DFT results

When LaPt2AlSi in P4/nmm, No. 129 is calculated with r2SCAN, the average Bader volume per La atom is 20.3 Å³, the average Bader volume per Pt atom is 26.8 Å³, the average Bader volume per Al atom is 7.7 Å³ and the average Bader volume per Si atom is 12.6 Å³.

When La2Mg4IrAu in Amm2, No. 38 is calculated with r2SCAN, the C11 is 79.1 GPa, the C12 is 58.7 GPa, the C13 is 33.5 GPa, the C22 is 74.7 GPa, the C23 is 53.1 GPa and the C33 is 107 GPa.

We ran r2SCAN on TiFe3Rh4 in P4/mmm and found that its density of electronic states at εF is 0.96 per eV per atom.

When Cs2BaTa2O7 in I4/mmm, No. 139 is calculated with r2SCAN, the distance to the convex hull is 0.0 meV per atom, the cohesive energy is 6.21 eV atom⁻¹, the ρ_calc is 7.34 g/cc and the ΔEf with SOC is -2.945 eV atom⁻¹.

We ran r2SCAN on VNi2Rh in Pmmn, No. 59 and found that its mean atomic volume is 11.8 Å³ per atom.

We ran r2SCAN on CaFe2Ga in Pmma and found that its plasma frequency is 3.85 eV, its √⟨v_F²⟩ is 4.02 ×10⁵ m/s, its resistivity–mean free path product (ρλ) is 17.1 ×10⁻¹⁶ Ω m², its ħω_p,min is 3.61 eV, its maximum plasma frequency is 4.04 eV and its ρ × λ (best axis) is 14.0 ×10⁻¹⁶ Ω m².

We ran r2SCAN on Sr2NiGa2 in C2/m, No. 12 and found that its hyperbolic bandwidth is 0.00 eV and its mean imaginary part of the interband dielectric function from 800 to 2500 nm is 32.

When VAu4 in I4/m is calculated with r2SCAN, the C11 is 186 GPa, the C12 is 116 GPa, the C13 is 133 GPa, the C33 is 176 GPa, the C44 is 59.6 GPa and the C66 is 38.0 GPa.

We ran r2SCAN on La3Mg2Ni4 in C2/m, No. 12 and found that its unscreened Drude plasma frequency ħω_p is 2.48 eV, its smallest principal Drude plasma energy ħω_p is 1.91 eV, its energy of the lowest-lying plasmon is 11.47 eV, its plasmonic figure of merit −ε′/ε″ at 633 nm is 0.19, its fraction of incident sunlight absorbed by an opaque specimen is 39 % and its T_lum (film thickness 10 nm) is 24 %.

We ran r2SCAN+rVV10 on NaSbTeSe in R3m, No. 160 and found that its nearest-neighbour Sb–Se distance is 2.93 Å, its nearest-neighbour Na–Se distance is 2.98 Å and its nearest-neighbour Sb–Te distance is 3.04 Å.

When Cs3Ca2I7 in I4/mmm, No. 139 is calculated with r2SCAN+rVV10, the number of electrons in occupied 5p states per Cs atom is 6.0, the occupied Cs 5p band centre relative to the VBM is -7.37 eV, the number of electrons in occupied 5p states per I atom is 5.7 and the occupied I 5p band centre relative to the VBM is -1.08 eV.

We ran r2SCAN+rVV10 on C28H28CuN14 in P-1, No. 2 and found that its number of electrons in occupied 3d states per Cu atom is 9.3, its occupied Cu 3d band centre relative to the VBM is -2.44 eV, its number of electrons in occupied 2p states per C atom is 2.8, its occupied C 2p band centre relative to the VBM is -5.88 eV, its number of electrons in occupied 2p states per N atom is 3.3 and its occupied N 2p band centre relative to the VBM is -5.03 eV.